Computed values

r²SCAN+rVV10 predicts that the C7H3NO4Pb(10-1) surface (P21/c, #14) (H (out of OH2) termination above O (out of CO), CH, C, O, half a layer of Pb2C4, O, C (out of CO), C, OH (out of OH2) and N, from the bulk band edges) has a conduction band minimum below the vacuum level of 3.12 eV. r²SCAN with HSE06 band edges gives a chromium atom occupying a titanium lattice site in Lu2Ti4O11 (C2/c, #15) (8f site at (0.11, 0.02, 0.82)) (remark: further charges may be stable) a (+2/+1) thermodynamic transition level above the valence band edge of 1.55 eV, a (+2/+1) thermodynamic transition level below the conduction band edge of 3.26 eV, a (+1/0) thermodynamic transition level above the valence band edge of 2.17 eV, a donor ionization energy (+1/0) of 2.64 eV, an acceptor ionization energy (0/-1) of 2.82 eV and a (0/-1) thermodynamic transition level below the conduction band edge of 1.99 eV. r²SCAN gives C on Si's site next to a vacancy of Si in diamond cubic Si (Fd-3m) a (+1/0) thermodynamic transition level above the valence band edge of 0.07 eV, an acceptor ionization energy (0/-1) of 0.40 eV and a (-1/-2) thermodynamic transition level above the valence band edge of 0.78 eV. r²SCAN predicts that the Ca2IrO4(010) surface (Cmmm, #65) (half a layer of IrO2 termination above O) has an outward relaxation of surface O atoms relative to the slab center of -0.03 Å and an outward relaxation of surface Ir atoms relative to the slab center of -0.12 Å. r²SCAN with HSE06 band edges gives Be vacancy in BeCN2 (I-4m2) (remark: further charges may be stable) a N_unpaired (q = -1) of 1 and a N_unpaired (q = -2) of 0.00. r²SCAN gives the CaCoN3(11-1) surface (C2/m, #12) (N termination above N and CaCoN) a surface formation energy of 0.39 J m⁻². r²SCAN with HSE06 band edges gives magnesium on the aluminum site in La3MgAlS7 (P63, #173) (remark: further charges may be stable) a (+1/-1) thermodynamic transition level above the valence band edge of 0.51 eV and a (+1/-1) thermodynamic transition level below the conduction band edge of 2.86 eV. r²SCAN+rVV10 predicts that a random mixed crystal of Sn(Se0.9445Te0.0555)2 (P-3m1, #164) has a mean atomic volume of 26.7 Å³/atom. r²SCAN with HSE06 band edges gives N on O's site in LaSiBO5 (P31) (site 3a at 0.33 0.14 0.31) an E_ZPL (electron capture, initial charge 0) of 5.20 eV, a reorganisation energy λ for electron capture by a centre of charge 0 of 1.20 eV, an average vibrational quantum for electron capture by a centre of charge 0 of 84 meV, a lower limit on the Huang–Rhys factor for electron capture by a center of charge 0 of 14.2, a classical barrier for electron capture by multiphonon emission at a center of charge 0 of 3.35 eV and a luminescence peak if a centre of charge 0 captures an electron radiatively of 4.01 eV. HSE06 predicts that a lithium atom occupying a gallium lattice site in ZnInGaO4 (R3m, #160) has a (-1/-2) thermodynamic transition level above the valence band edge of 1.59 eV and a (-1/-2) thermodynamic transition level below the conduction band edge of 1.44 eV. r²SCAN predicts that the LaGeS3(001) surface (P21/c, #14) (S termination above GeS, from the bulk band edges) has an ionisation energy of 6.08 eV. r²SCAN+rVV10 gives the CsLuCdTe3(021) surface (Cmcm, #63) (half a layer of Lu termination above Te, from the bulk band edges) an ionisation energy of 4.09 eV. r²SCAN gives the Sc8CN3(01-12) surface (R-3m, #166) (Sc4CN termination above Sc4N2) an electron work function of 2.73 eV. r²SCAN with HSE06 band edges predicts that a hydrogen interstitial in BaCl2·H2O (Pnma, #62) (growth conditions giving the lowest defect formation energy) has a formation energy E_f of the defect with charge +1 for a Fermi level at the top of the valence band of -1.35 eV, a formation energy E_f of the defect with charge 0 for a Fermi level at the top of the valence band of 2.98 eV and a formation energy E_f of the defect with charge -1 for a Fermi level at the top of the valence band of 5.63 eV. r²SCAN predicts that the o-Mo9Se11(110) surface (Se (out of MoSe3) termination above Se, 2 Mo, MoSe2 (out of MoSe3) and Mo) has an electron work function of 5.51 eV. HSE06 gives O on As's site next to interstitial H in zinc-blende GaAs (F-43m) a metastable (+2/+1) thermodynamic transition level above the valence band edge of 0.57 eV, a metastable (+2/+1) thermodynamic transition level below the conduction band edge of 0.78 eV, a metastable (+1/0) thermodynamic transition level above the valence band edge of 0.20 eV and a metastable donor ionization energy (+1/0) of 1.15 eV. r²SCAN predicts that the Y5PdAl4(105) surface (P4/mmm, #123) (Y5PdAl4 termination above Y5PdAl4) has an outward relaxation of surface Al atoms relative to the slab center of -0.06 Å and an outward relaxation of surface Pd atoms relative to the slab center of -0.34 Å. HSE06 predicts that a zirconium atom occupying a samarium lattice site in Sm3Au3Bi4 (I-43d, #220) (remark: 4f levels left out) has a (+1/0) thermodynamic transition level above the valence band edge of 0.77 eV and a donor ionization energy (+1/0) of 0.00 eV. r²SCAN+rVV10 gives the Ta2PtSe7(20-1) surface (C2/m, #12) (Se (out of TaSe) termination above half a layer of Se, Ta, Se, half a layer of Se, Pt, Se, Se, Ta (out of TaSe) and Se) an outward relaxation of surface Se atoms relative to the slab center of -0.29 Å. r²SCAN with HSE06 band edges gives P on Si's site in rhombohedral Ca3SiO5 (R3m) (site 3a at 0 0 0.22, in the growth that favours it most) (remark: further charges may be stable; The perfect crystal gains by a distortion that a defect or a carrier set off in another calculation, so it is probably unstable at 0 K, and these numbers are for the undistorted form) a formation energy E_f of the defect with charge +1 for a Fermi level at the top of the valence band of -2.92 eV and a formation energy E_f of the defect with charge -1 for a Fermi level at the top of the valence band of 6.50 eV. r²SCAN with HSE06 band edges gives selenium on the silicon site in Ag2SiSe3 (P21/c, #14) (remark: further charges may be stable) a PL FWHM (300 K, hole capture, initial charge -1) of 0.33 eV. r²SCAN with HSE06 band edges gives a fluorine atom occupying a sulfur lattice site in AgCd2GaS4 (I-42m, #121) a (+1/-1) thermodynamic transition level above the valence band edge of 1.89 eV and a (+1/-1) thermodynamic transition level below the conduction band edge of 0.21 eV. HSE06 gives the (100) surface of La3AsO3 (C2/m) (ending in O over La, from the bulk band edges) a conduction band minimum below the vacuum level of 1.17 eV. DD-RSH-CAM gives arsenic on the zirconium site in SrZr4(AsO4)6 (R-3, #148) (6c site (0, 0, 0.36)) a (+1/-1) thermodynamic transition level above the valence band edge of 4.84 eV and a (+1/-1) thermodynamic transition level below the conduction band edge of 4.14 eV. HSE06 predicts that a carbon atom occupying an oxygen lattice site in AgAlO2 (P63/mmc, #194) has a (+1/0) thermodynamic transition level above the valence band edge of 0.71 eV, a donor ionization energy (+1/0) of 2.13 eV, an acceptor ionization energy (0/-1) of 2.26 eV and a (0/-1) thermodynamic transition level below the conduction band edge of 0.58 eV. r²SCAN gives the (001) surface of Ba2TbNbO6 (I4/m) (ending in O over 2 Ba, from the bulk band edges) (remark: 4f levels left out) an ionisation energy of 4.19 eV. r²SCAN with HSE06 band edges gives Sb on Ge's site in Li2GeF6 (P42/mnm) a N_unpaired (q = +1) of 0.00, a N_unpaired (q = 0) of 1 and a N_unpaired (q = -1) of 0.00. HSE06 predicts that migration of the N_P–V_P pair in zincblende GaP (F-43m, #216) (q = -1) has an energy barrier for three-dimensional migration of 2.38 eV and a highest saddle-point energy for solute jumps of 2.33 eV. r²SCAN with HSE06 band edges gives Li vacancy in Li4GeO4 (Cmcm) (site 8g at 0.15 0.27 0.25) (remark: further charges may be stable) an E_ZPL (electron capture, initial charge 0) of 4.67 eV, a reorganisation energy λ for electron capture by a centre of charge 0 of 1.16 eV, an average vibrational quantum for electron capture by a centre of charge 0 of 69 meV, a lower limit on the Huang–Rhys factor for electron capture by a center of charge 0 of 16.8, a classical barrier for electron capture by multiphonon emission at a center of charge 0 of 2.67 eV and a luminescence peak if a centre of charge 0 captures an electron radiatively of 3.51 eV. r²SCAN gives the Y7ScO12(001) surface (C2/c, #15) (YO2 termination above YScO2, from the bulk band edges) a conduction band minimum below the vacuum level of 0.87 eV. r²SCAN with HSE06 band edges predicts that a sulfur-site vacancy in wurtz-kesterite Ag2ZnSiS4 (2a (0.82, 0.34, 0.72)) (remark: further charges may be stable) has a (+2/0) thermodynamic transition level above the valence band edge of 0.91 eV and a (+2/0) thermodynamic transition level below the conduction band edge of 2.04 eV. HSE06 predicts that a phosphorus–boron defect pair (P_Si–B_Si) in 4H-SiC has a pairing energy for (B_Si-P_Si)× formed from B_Si′ + P_Si• (positive means attraction) of 0.50 eV.